Calculated properties

We ran AM05 on Cu2HgSe2SnTe2 in Fmm2, no. 42 and found that its electronic density of states near the Fermi level (within about 0.2 eV) is 0.106 states/eV per atom.

When NaPrSe2 in R-3m is calculated with PBEsol+U, the electronic density of states near the Fermi level (within about 0.2 eV) is 0.828 states/eV per atom, the ⟨vF⟩ is 1.170 10⁵ m/s, the near-EF spin polarization is 99.92 % and the largest on-site spin moment is 2.129 μ_B.

When AuIn in Pm-3m, no. 221 is calculated with DFT-LDA, the electronic density of states near the Fermi level (within about 0.2 eV) is 0.418 states/eV per atom and the ⟨vF⟩ is 11.06 10⁵ m/s.

We ran HSE06 hybrid DFT on MoNV in P4/nmm, no. 129 and found that its electronic density of states near the Fermi level (within about 0.2 eV) is 0.372 states/eV per atom.